Calculated properties

compound; symmetry; case; method; remark; quadrupole coupling eQVzz/h of ⁹³Nb [MHz]
m-ZrO2; -; pair made of zirconium-site niobium and a fluorine interstitial, charge -1, spin 1/2, about C1 symmetry, nucleus: Nb with 7 O at 1.97 to 2.39 Å, part of the defect and with the most spin; r2SCAN on HSE06 geometries; "not checked against measurements; the sign means little, as η is near 1"; -65.5
C; Fd-3m; Nb on C's site, charge 0, spin 1/2, about D2d symmetry, nucleus: Nb with 12 C at 1.89 to 2.59 Å, part of the defect and with the most spin; PBEsol on HSE06 geometries; not checked against measurements; -58.7